First-principles data

At the r²SCAN level, NiAs-type PtSb in P63/mmc shows a F_vib including zero-point energy at 50 K of 18 meV per atom, a F_vib including zero-point energy at 100 K of 11 meV per atom, a F_vib including zero-point energy at 200 K of -18 meV per atom, a F_vib including zero-point energy at 298 K of -59 meV per atom, a F_vib including zero-point energy at 600 K of -229 meV per atom and a F_vib including zero-point energy at 1000 K of -514 meV per atom.
At the r²SCAN level, Ga2ZnTeS3 in P1 shows a maximum longitudinal piezoelectric coefficient e33* of 0.24 C/m², a largest longitudinal piezoelectric modulus d of 2.7 pC/N, a highest shear-mode piezoelectric charge coefficient of 3.8 pC/N, a magnitude of the hydrostatic piezoelectric coefficient dh of 1.2 pC/N, a longitudinal piezoelectric g constant maximised over direction of 33.5 mV m/N and a maximum k_t² of 0.7 %.
According to r²SCAN, Ba2AgO2F in R-3m has a static dielectric constant of 10.7.
At the r²SCAN+U level, In2FeO4 in I41/amd shows a F_vib including zero-point energy at 50 K of 58 meV per atom, a F_vib including zero-point energy at 100 K of 56 meV per atom, a F_vib including zero-point energy at 200 K of 46 meV per atom, a F_vib including zero-point energy at 298 K of 28 meV per atom, a F_vib including zero-point energy at 600 K of -65 meV per atom and a F_vib including zero-point energy at 1000 K of -246 meV per atom.
At the r²SCAN level, CrCu3S4 in P-43m shows a heat of formation of -0.50 eV/atom.
According to HSE06 + SOC, electrons in CaCu2F8 in I422 has a Seebeck coefficient α for a doping density of 1e+18/cm³ at 900 K of -836 uV/K, a Seebeck coefficient α for a doping density of 1e+19/cm³ at 900 K of -638 uV/K, a Seebeck coefficient α for a doping density of 1e+20/cm³ at 900 K of -439 uV/K and a Seebeck coefficient α for a doping density of 1e+21/cm³ at 900 K of -242 uV/K.
According to r²SCAN, CdCe2O2Se2 in P42/nmc (T = 600 K) has a phonon frequency at which cumulative κ_lat reaches 50% of the total of 56 cm^-1 and a phonon frequency at which cumulative κ_lat reaches 90% of the total of 346 cm^-1.
At the r²SCAN + SOC level, holes in ZnAl2S4 in Fd-3m shows a Seebeck coefficient α for a doping density of 1e+18/cm³ at 900 K of 788 uV/K, a Seebeck coefficient α for a doping density of 1e+19/cm³ at 900 K of 590 uV/K, a Seebeck coefficient α for a doping density of 1e+20/cm³ at 900 K of 391 uV/K and a Seebeck coefficient α for a doping density of 1e+21/cm³ at 900 K of 194 uV/K.